compound, space group, functional, zero-frequency electronic refractive index, clamped-ion dielectric permittivity ε(∞), index of refraction at 589 nm, static electronic birefringence, optical birefringence at 589 nm, Vd
La2Ni2O5, "P4_2/m, #84", r2SCAN+U shifted to the HSE06 gap, 2.23, 4.96, 2.32, 0.123, 0.168, 17